DFT results

crystal & symmetry & theory & result \\
\hline
YZrIrO$_{6}$ & Pca2$_{1}$ & r²SCAN & formation energy per atom -2.62 eV atom⁻¹ \\
YCr2Si2 & I4/mmm & r²SCAN & shear modulus μ 71 GPa; tensile modulus 173 GPa \\
LiV$_{7}$As$_{8}$ & C2/m & r²SCAN & formation energy per atom -0.62 eV atom⁻¹ \\
In$_{2}$WN$_{4}$ & R$\bar{3}$ & r²SCAN & D$_{calc}$ 6.66 g cm⁻³; energy above the convex hull of competing phases 54 meV/atom; cohesive energy E$_{c}$ 4.76 eV atom⁻¹ \\